According to r2SCAN + T-matrix and Boltzmann transport, As on Se's site in zinc-blende ZnSe (F-43m) (charge -1, no free-carrier scattering, 1e20 defects/cm³) (remark: this method missed its lab check on dopants that give free carriers; the defect's scattering is probably a little low; the change in the bonds probably reaches beyond the atoms calculated) has a k_L (T = 300 K, boundary scattering length 20 nm) of 3.99 W m-1 K-1, a k_L (T = 300 K, boundary scattering length 100 nm) of 8.00 W m-1 K-1 and a k_L (T = 300 K, boundary scattering length 1000 nm) of 13.5 W m-1 K-1.
According to RPBE on r2SCAN geometries, Nb migration by the vacancy mechanism in HfC (Fm-3m) (on Hf's site, paired with a vacancy of Hf) (remark: the same calculation in r2SCAN missed its lab check) has an extrinsic diffusion activation energy (fixed vacancy concentration) of 5.62 eV.
At the DD-RSH-CAM level, the point defect C_{Mg} in sellaite (F₂Mg) shows a minimum C–F interatomic distance in charge state -1 of 1.19 Å, a C off-site displacement, q = -1 of 1.62 Å, a minimum C–F interatomic distance in charge state -2 of 1.28 Å, a C off-site displacement, q = -2 of 1.79 Å, a minimum C–F interatomic distance in charge state -3 of 1.49 Å and a C off-site displacement, q = -3 of 2.11 Å.
At the DD-PBE0 level, Cl on O's site in amorphous Ga-Zn oxide (Ga:Zn = 2:1) (Fermi level at the conduction band minimum, against ½Cl2 and ½O2) (remark: a learned potential made the glass; not checked against measurements) shows a site-to-site standard deviation of the formation energy in charge state +1 of 0.56 eV.
At the rev-vdW-DF2 level, Al(CH3)3 adsorbed on Al-terminated γ-TiAl(110) precovered with 4.4 N(CH3)2 per nm² (lateral cell area: 1.37 nm²) (remark: an adsorbed state may be short-lived; it may split as it lands) shows a longest Al–C bond in the adsorbed species of 1.98 Å.
At the PBEsol on HSE06 geometries level, the Ca_{Zr}–Cl_{O} pair in baddeleyite (O₂Zr) (charge 0, spin 1/2, on the O site with 3 Zr at a mean 2.09 Å, about C1 symmetry, nucleus: Zr with 7 O at 2.06 to 2.24 Å, 2.22 Å from the atom with the most spin) (remark: this charge is never the stable one; the isotropic part lacks core polarization) shows an anisotropic component (A∥ − A_iso)/2 of the ⁹¹Zr hyperfine tensor of -0.98 MHz.
At the transition-state theory on r2SCAN+rVV10 level, the reaction N-AlCl2* + NH3 + NH3 → N-AlCl(NH2)* + NH3·HCl (co-reactant's ligand exchange; following N-H* + AlCl3 → N-AlCl2* + HCl; the grafted Al is bonded to one N and two NH2 of the surface) on AlN (10-10) facet with one Al–NH₂ bond per top Al and one N–H bond per top N (lateral cell size 0.93 nm²) (remark: this method missed its lab check on barriers; the products lie above the transition state) shows a base-10 logarithm of the forward reaction rate constant (s⁻¹) from the adsorbed complex at 100 °C of 1.1, a base-10 logarithm of the forward reaction rate constant (s⁻¹) from the adsorbed complex at 200 °C of 3.7, a base-10 logarithm of the forward reaction rate constant (s⁻¹) from the adsorbed complex at 300 °C of 5.4 and a base-10 logarithm of the forward reaction rate constant (s⁻¹) from the adsorbed complex at 400 °C of 6.5.
According to PBEsol on rescaled r2SCAN geometries, I trapped at a vacancy of Hf in HfN (Fm-3m) (remark: not checked against measurements; the lowest interstitial has a host atom off its site, which may take a high barrier to reach; the small cell strains the interstitial, raising its energy) has a log₁₀(N_vac/N_host) for a trapped I fraction of 0.5 at T = 100 °C of -95.6, a log₁₀(N_vac/N_host) for a trapped I fraction of 0.5 at T = 400 °C of -52.8 and a log₁₀(N_vac/N_host) for a trapped I fraction of 0.5 at T = 800 °C of -33.0.
According to rev-vdW-DF2, Pt adatom defect on a suspended 1T-ZrSe₂ monolayer has a q at E_F = E_VBM + E_g/2 of 0.00 e.
According to harmonic transition-state theory on optB88-vdW//rev-vdW-DF2, the reaction Rh(C2H4)2(Cp)* → Rh(C2H4)(Cp)* + C2H4* on Rh(111) precovered with 12.7 H per nm² (1.57 nm² cell) (remark: the same calculation in rev-vdW-DF2 missed its lab check on clean surfaces' barriers; only an estimate, as no saddle converged; may be too fast, as any rise to the separated fragments isn't counted) has a log10(k_1/s⁻¹), forward step, T = 200 °C of 3.0, a log10(k_1/s⁻¹), forward step, T = 300 °C of 5.1 and a log10(k_1/s⁻¹), forward step, T = 400 °C of 6.5.
According to DFT-HSE06, wurtzite GaN co-doped with Zn (37.5% of cation sites) and W (12.5% of cation sites) (0 GPa, Ga₂₄Zn₁₈W₆N₄₈ quasirandom supercell, single configuration) (remark: not checked against measurements) has a kt² of 0.9 %.
At the r2SCAN+rVV10 level, the reaction Al(N2H4)* + N2H4(g) → Al(N2H4)2* at a top Al atom (originally bonded to 3 F and 3 O) on fluorinated α-Al2O3(0001), with 10.2 F per nm² (in a rebuilt form of the surface, 1.37 nm² cell) (remark: not checked against measurements; a state may be metastable; the surface has many rebuilt forms, and lower ones may exist) shows a ΔE_uptake of the ligand of -1.59 eV.
According to ωB97M-V/C-PCM//B3LYP-D4, SiF₃–OSiH₃ + H₃O⁺(aq) (Si–O acid hydrolysis, SiO₂ cluster model) (no additional explicit H2O molecules, 1 mol/L etchant, associative route) (remark: this method missed its lab check; with so few waters the barrier may be far off) has a largest free energy barrier at 25 °C measured from the reactants or any preceding minimum of 99.5 kJ mol⁻¹ and a log10 of the per-bond transition state theory rate in s⁻¹ at 25 °C in 1 M etchant of -4.6.
According to HSE06 on r2SCAN geometries, oxygen interstitial at the 90° Shockley partial in C (Fd-3m) (Burgers vector 1/6⟨112⟩, line along ⟨110⟩, glide plane (111), core structure: glide set, with the double-period reconstruction, one defect per 10.1 Å of line) (remark: not checked against measurements) has an equilibrium charge state q at the dislocation core for E_F = E_VBM + E_g/2 of 0.00 e and a thermodynamically stable defect charge state in bulk, midgap Fermi level of 0.00 e.
At the HSE06 ΔSCF on r2SCAN geometries level, an O atom (neighbours Zn at 1.97 Å (which has 4 O), In at 2.23 Å (5 O), In at 2.27 Å (5 O), In at 2.33 Å (6 O); 2.8 Å from the defect) at interstitial H (charge -1; as H on metal; nearest metals In at 1.7 Å, In at 1.8 Å, In at 2.7 Å, Zn at 3.4 Å and Zn at 3.6 Å) in amorphous In-Zn oxide (In:Zn = 5:1) (remark: not checked against measurements; a learned potential made the glass; usually not the lowest form at this charge; without the cell's charged background, about 0.2 eV higher per unit of positive charge) shows an O 1s core-level shift (CLS) from the mean O binding energy in the pristine film of -0.47 eV.
According to rev-vdW-DF2//r2SCAN+rVV10, SiHCl₃ at the H-terminated 4H-SiC(0001) surface, one H atom per topmost Si (not dissociated, surface concentration 1.02E14 cm-2) (remark: not checked against measurements) has an adsorption energy, defined as E(adsorbate/surface) − E(surface) − E(free adsorbate) of -0.27 eV.
At the LAK on r2SCAN geometries level, a Ga atom (bonded to 5 O; 3.77 Å from the defect) at an O vacancy (charge 0; the missing O was bonded to 3 Ga; nearest metals Ga at 1.6 Å, Ga at 1.6 Å, Ga at 2.7 Å, Ga at 3.1 Å and Ga at 3.6 Å) in Ga₂O₃ (amorphous) (remark: such values missed their lab check; a learned potential made the glass; the sign means little, as η is near 1) shows a C_Q(⁷¹Ga) of -9.5 MHz.
At the transition-state theory with Eckart tunneling on r2SCAN-D4//ωB97X-D3(BJ) level, the reaction of GeH₂Cl₂ with H₂ to form GeH₃Cl and HCl in the gas phase (remark: the same calculation in ωB97M-V missed its lab check on rates) shows a log10 k_HPL at 100 °C (k in cm³/molecule/s) of -38.5, a log10 k_HPL at 200 °C (k in cm³/molecule/s) of -32.8, a log10 k_HPL at 300 °C (k in cm³/molecule/s) of -29.1 and a log10 k_HPL at 400 °C (k in cm³/molecule/s) of -26.5.
According to HISS, interstitial O near the interface of amorphous Al2O3 on amorphous InGaZnO4 (6.0 Å into the amorphous InGaZnO4 from interface 2, bonded to 2 O at charge +2, bonded to 1 Ga + 3 In + 1 Zn at charge -2, Fermi level at the VBM of amorphous InGaZnO4, against O2 molecules) (remark: one site in one model; includes a wider rearrangement of the stack; not converged with the cell's size; not checked against measurements) has an E^f (q = +2) of -2.38 eV and an E^f (q = -2) of 5.51 eV.
According to ωB97M-V/SMD//B3LYP-D4 with no outer waters, [Pt(SO₄)(OH)(H₂O)₂]- (solvent: water) (square planar, singlet, ligand bound by 1 sulfuryl O; ligand, in any protonation state: sulfate) has a Wiberg bond order from Pt to the ligand's sulfuryl O of 0.43, a Wiberg bond index (WBI) between Pt and the hydroxo ligand of 0.54, a lowest Pt–H2O bond order (Wiberg) of 0.29 and a highest WBI among the Pt–H2O bonds of 0.32.
At the r2SCAN+rVV10 level, a SnS-type SnGeSeTe monolayer with Ge and Te on top and Sn and Se on the bottom (in a form that is relaxed from a start with the two planes slid opposite ways, and the metals close together between the chalcogens, on the polar form's lattice) (remark: not checked against measurements) shows a total energy with respect to the polar structure of 70.12 meV per 4-atom cell.
At the HISS level, an interstitial C atom close to the interface between SiO₂ and 4H-SiC(1-100) (0.6 Å into the amorphous SiO2 from interface 2, bonded to 1 C + 1 O at charge +2, bonded to 1 C + 2 Si at charge -2, Fermi level at the VBM of 4H-SiC, against graphite) (remark: one site in one model; not checked against measurements) shows an E^f (q = +2) of 0.28 eV, an E^f (q = +1) of 0.82 eV, an E^f (q = 0) of 2.76 eV and an E^f (q = -1) of 6.06 eV.
At the RPBE//rev-vdW-DF2 level, MoCl₄* dissociation to MoCl₃* + Cl* on the (112) face of Si-terminated tetragonal MoSi₂ carrying 6.5 CH₃ per nm² (lateral cell area: 1.24 nm²) (remark: the layer has a lower arrangement that the search missed; the surface itself rearranges; the layer rearranges into a higher form than its reference, and a lower one may exist; may include a further rebuilding of the surface) shows a transition-state energy referenced to the vapour-phase reactant of 2.46 eV and a difference in gas-referenced transition-state energy between the covered and clean surfaces (covered − clean) of 3.68 eV.
At the ωB97M-V/SMD//B3LYP-D4 with 12 explicit outer waters level, [Sc(C₆H₅O₇)(OH)(H₂O)₃]- (solvent: water) (capped trigonal prismatic, singlet, ligand bound by 1 alcohol OH and 2 carboxyl O, protonated at coordinated alcohol O; ligand, in any protonation state: citrate) shows a net intrinsic atomic orbital charge of the outer-sphere water molecules of -0.22 e.